First-principles data

Formula	Space group	Case	Method	Remark	Result
rhombohedral CdIn2SiO6	R3, No. 146	+1.5% equibiaxial strain in (0001)	r²SCAN	without LO-TO splitting	highest zone-center phonon 683 cm-1
tetragonal Cu4Si	I4/m, No. 87	-	r²SCAN	-	lowest optical phonon at the zone centre (negative if imaginary) 130.8 cm⁻¹
tetragonal TiRh2Cu	P4/mmm, No. 123	-	r²SCAN	-	density of states within about 0.2 eV of the Fermi level 0.892 states/eV per atom; mean Fermi velocity 2.793 10⁵ m/s; Drude plasma energy (mean over directions) 4.018 eV; Drude plasma energy (in the basal plane) 4.332 eV; Drude plasma energy (along c) 3.302 eV; resistivity times mean free path, ρλ (mean over directions) 9.638 10⁻¹⁶ Ω m²
monoclinic InGaAl4N3P3	Cm, No. 8	-	HSE06	-	computed band gap 1.0 eV